First-principles data

SnZn3Te4 (P4/mmm) | DFT (PBEsol) | density of states within about 0.2 eV of the Fermi level 0.312 states/eV per atom
Ge7C (P3m1) | DFT-LDA | density of states within about 0.2 eV of the Fermi level 0.103 states/eV per atom
GaSb (P4/mmm) | r2SCAN meta-GGA | density of states within about 0.2 eV of the Fermi level 0.431 states/eV per atom
fluorite-type PtSn2 (Fm-3m) | DFT-LDA | density of states within about 0.2 eV of the Fermi level 0.341 states/eV per atom | mean Fermi velocity 9.109 10⁵ m/s | shear modulus (Hill average) 27.63 GPa | Young's modulus (Hill average) 76.94 GPa | elastic constant C11 166.6 GPa | elastic constant C12 95.42 GPa
Nb2CO (P-6m2), +4.5% shear strain between [11-20] and [1-100] | DFT (PBEsol) | density of states within about 0.2 eV of the Fermi level 0.109 states/eV per atom
RuRh (Pm-3m) | DFT-LDA | density of states within about 0.2 eV of the Fermi level 2.193 states/eV per atom | mean Fermi velocity 2.806 10⁵ m/s | largest spin moment on one atom 0.000 μB
B2 RuAl (Pm-3m) | r2SCAN meta-GGA | density of states within about 0.2 eV of the Fermi level 0.765 states/eV per atom | mean Fermi velocity 5.761 10⁵ m/s
1T-platinum ditelluride | optB88-vdW | density of states within about 0.2 eV of the Fermi level 0.438 states/eV per atom | shear modulus (Hill average) 28.14 GPa | Young's modulus (Hill average) 70.68 GPa | elastic constant C11 139.8 GPa | elastic constant C12 44.01 GPa | elastic constant C13 29.27 GPa
KLaRu2O6 (I-42m), -1.5% biaxial strain parallel to (001) | LAK | density of states within about 0.2 eV of the Fermi level 0.265 states/eV per atom | spin polarisation near the Fermi level -87.00 % | largest spin moment on one atom 1.432 μB
HfTa3C4 (Pm-3m), (111) plane strained biaxially by +3%, remaining dimensions unchanged | DFT (PBEsol) | density of states within about 0.2 eV of the Fermi level 0.303 states/eV per atom
CoNiAl2 (P4/mmm), -1.2% biaxial strain parallel to (110) | DFT (PBEsol) | density of states within about 0.2 eV of the Fermi level 0.612 states/eV per atom | mean Fermi velocity 4.086 10⁵ m/s | spin polarisation near the Fermi level 2.79 % | largest spin moment on one atom 0.209 μB | energy relative to the unstrained cell 1.361 meV/atom | mean in-plane stress, positive in tension -1.226 GPa
FeNi3B4 (Cm), +2.25% shear deformation between [010] and [001] | DFT (PBE) | density of states within about 0.2 eV of the Fermi level 0.371 states/eV per atom | spin polarisation near the Fermi level 13.62 % | largest spin moment on one atom 0.718 μB